evGW0@r2SCAN predicts that CdTiO3 (R3c) has a calculated bandgap of 4.19 eV. When CdTiO3 (phase not stated) is measured, the band gap is 2.8 eV. vdW-DF-cx gives MnPt₅ (No. 10) a calculated bandgap of 0.00 eV. hybrid DFT (HSE06) predicts that alpha-tungstia (No. 130) (+3% [110] uniaxial strain) (remark: without LO-TO splitting) has a maximum zone-center phonon frequency (no LO-TO splitting) of 1092 1/cm. N12 gives CaRhZn (No. 74) a heat of formation of -0.41 eV/atom. DFT (PBEsol) gives CdHgTe₂ (No. 115) (1:1 superlattice) an average volume per atom of 34.4 Å³ per atom. DFT (r2SCAN) predicts that Sr2Rh3Al (R-3m) has a crystal density of 7.354 g/cm3, a ⟨d_NN⟩ of 2.752 Å, a lattice parameter a of 5.718 Å, a c of 12.22 Å and an avg. NN distance at the Sr site (16 neighbors) of 3.250 Å. DFT (PBEsol) gives potassium hexafluoroarsenate(V) (No. 148) an average electronic part of the relative permittivity of 1.994, a static refractive index n(0) averaged over directions of 1.412 and a n_e − n_o of 0.015. r2SCAN+D3(BJ) gives S₈TiZr₃ (No. 166) (at p = 8 GPa) (remark: without LO-TO splitting) a maximum zone-center phonon frequency (no LO-TO splitting) of 374 1/cm. hybrid DFT (HSE06) predicts that Sn2Ge9Si (P3m1) has an average volume per atom of 24.6 Å³ per atom. PBEsol on HSE06 bands with spin–orbit coupling predicts that wurtzite boron monoarsenide (No. 186) has an orientation-averaged electron mobility at room temperature of 570.4 cm²/(V s), an ab-plane electron mobility μ_e at room temperature of 763.8 cm²/(V s), a c-axis component of the electron mobility tensor at room temperature of 183.7 cm²/(V s), a μ_n (∥ stress, 300 K) of 183.7 cm²/(V s) and an average electron mobility perpendicular to the stress at room temperature of 763.8 cm²/(V s). HSE06+D3(BJ) predicts that NbSSe₃W (No. 156) ((0001) biaxial strain, ε = -0.8%) has a calculated bandgap of 0.00 eV. TPSS gives MoNbW₄ (No. 12) (+1.5% [010] uniaxial strain) a mean density of states in a window of roughly ±0.2 eV centred on E_F of 0.400 states/eV per atom.